DFT results

DFT-r2SCAN gives an O atom (bonded to 2 In and 1 Zn; 3.18 Å from the defect) at an O vacancy holding one H (charge -1; as H on metal; the missing O was bonded to 1 In, 1 Ga and 1 Zn; nearest metals In at 1.8 Å, Zn at 1.9 Å, Ga at 2.1 Å, In at 2.7 Å and In at 3.5 Å) in amorphous InGaZnO4 (remark: not checked against measurements; a learned potential made the glass; it may ionize in a larger cell; metals trap two of the electrons, and in HSE06 such forms are almost never as stable as charge +1; without the cell's charged background, about 0.2 eV higher per unit of positive charge; with the core hole its sign may differ) an initial-state O 1s binding-energy shift (relative to its element's mean in the defect-free film) of -0.63 eV and an initial-state O 1s binding-energy shift (relative to the same atom without the defect) of -0.17 eV.
DFT-r2SCAN predicts that an O atom (bonded to 2 In and 1 Ga; 3.11 Å from the defect) at interstitial H (charge -1; as H on metal; nearest metals In at 1.7 Å, Ga at 2.9 Å, In at 3.0 Å, In at 3.4 Å and In at 3.4 Å) in amorphous In-Ga-Zn oxide (In:Ga:Zn = 3:1:2) (remark: not checked against measurements; a learned potential made the glass; usually not the lowest form at this charge; without the cell's charged background, about 0.2 eV higher per unit of positive charge; with the core hole its sign may differ) has an initial-state O 1s binding-energy shift (relative to its element's mean in the defect-free film) of -0.34 eV and an initial-state O 1s binding-energy shift (relative to the same atom without the defect) of 0.09 eV.
DFT-r2SCAN gives an O atom (bonded to 2 Ga and 2 Zn; to 1 Ga and 2 Zn without the defect; 3.84 Å from the defect) at interstitial H (charge +1; as a hydroxyl; nearest metals Zn at 2.3 Å, Zn at 2.4 Å, Ga at 2.5 Å, In at 2.9 Å and In at 2.9 Å) in amorphous indium gallium zinc oxide with an atomic ratio of In:Ga:Zn = 2:1:3 (remark: not checked against measurements; a learned potential made the glass; without the cell's charged background, about 0.2 eV higher per unit of positive charge; with the core hole its sign may differ) an initial-state O 1s binding-energy shift (relative to its element's mean in the defect-free film) of -0.24 eV and an initial-state O 1s binding-energy shift (relative to the same atom without the defect) of 0.31 eV.
DFT-r2SCAN gives an O atom (bonded to 4 In; 3.50 Å from the defect) at an O vacancy (charge 0; the missing O was bonded to 4 In; nearest metals In at 1.8 Å, In at 2.2 Å, In at 2.3 Å, In at 2.5 Å and In at 3.7 Å) in amorphous indium gallium zinc oxide with an atomic ratio of In:Ga:Zn = 5:1:3 (remark: not checked against measurements; a learned potential made the glass; with the core hole its sign may differ) an initial-state O 1s binding-energy shift (relative to its element's mean in the defect-free film) of -0.16 eV and an initial-state O 1s binding-energy shift (relative to the same atom without the defect) of -0.20 eV.
DFT-r2SCAN gives an O atom (bonded to 2 In and 2 Zn; to 2 In and 3 Zn without the defect; 3.38 Å from the defect) at an O vacancy (charge +2; the missing O was bonded to 1 In and 3 Zn; nearest metals Zn at 2.0 Å, Zn at 2.2 Å, Zn at 2.5 Å, In at 2.6 Å and Zn at 3.4 Å) in amorphous In-Zn oxide (In:Zn = 1:1) (remark: not checked against measurements; a learned potential made the glass; without the cell's charged background, about 0.2 eV higher per unit of positive charge; with the core hole its sign may differ) an initial-state O 1s binding-energy shift (relative to its element's mean in the defect-free film) of 0.43 eV and an initial-state O 1s binding-energy shift (relative to the same atom without the defect) of 0.45 eV.
DFT-r2SCAN gives an O atom (bonded to 1 In, 1 Ga and 2 Zn; 3.45 Å from the defect) at interstitial H (charge +1; as a hydroxyl; nearest metals Ga at 2.5 Å, In at 2.7 Å, Zn at 2.7 Å, In at 2.9 Å and Ga at 2.9 Å) in amorphous indium gallium zinc oxide with an atomic ratio of In:Ga:Zn = 1:2:1 (remark: not checked against measurements; a learned potential made the glass; without the cell's charged background, about 0.2 eV higher per unit of positive charge; with the core hole its sign may differ) an initial-state O 1s binding-energy shift (relative to its element's mean in the defect-free film) of 0.40 eV and an initial-state O 1s binding-energy shift (relative to the same atom without the defect) of 0.38 eV.
DFT-r2SCAN gives an O atom (bonded to 3 Ga; 3.59 Å from the defect) at an O vacancy (charge +2; the missing O was bonded to 3 Ga; nearest metals Ga at 1.8 Å, Ga at 2.2 Å, Ga at 2.4 Å, Ga at 2.4 Å and Ga at 3.2 Å) in Ga2O3 with an amorphous structure (remark: not checked against measurements; a learned potential made the glass; includes a lasting rearrangement of the glass; without the cell's charged background, about 0.2 eV higher per unit of positive charge; with the core hole its sign may differ) an initial-state O 1s binding-energy shift (relative to its element's mean in the defect-free film) of -0.42 eV and an initial-state O 1s binding-energy shift (relative to the same atom without the defect) of -0.45 eV.
DFT-r2SCAN predicts that an O atom (bonded to 4 In; 2.75 Å from the defect) at an O vacancy (charge +2; the missing O was bonded to 4 In; nearest metals In at 2.3 Å, In at 2.3 Å, In at 2.5 Å, In at 3.0 Å and In at 3.2 Å) in amorphous indium gallium oxide with an atomic In:Ga ratio of 3:1 (remark: not checked against measurements; a learned potential made the glass; includes a lasting rearrangement of the glass; without the cell's charged background, about 0.2 eV higher per unit of positive charge; with the core hole its sign may differ) has an initial-state O 1s binding-energy shift (relative to its element's mean in the defect-free film) of -0.01 eV and an initial-state O 1s binding-energy shift (relative to the same atom without the defect) of 0.26 eV.